{"compound": "CaNiAsN", "space_group": "P4/nmm", "method": "BEEF-vdW", "density of states within about 0.2 eV of the Fermi energy [states/eV per atom]": 0.435}
{"compound": "Zr₂Ni₇", "space_group": "C2/m, No. 12", "method": "DFT-r2SCAN", "density of states within about 0.2 eV of the Fermi energy [states/eV per atom]": 0.826}
{"compound": "TaFe₂Sn", "space_group": "Fm-3m, No. 225", "system": "substitutional antimony on the tin site, 1 in 8", "method": "r2SCAN+rVV10", "remark": "not the ground state", "ΔE_sub [eV]": 0.10}
{"compound": "Rh₂Ga₅", "space_group": "C2/c, No. 15", "method": "HISS", "calculated band gap [eV]": 0.00}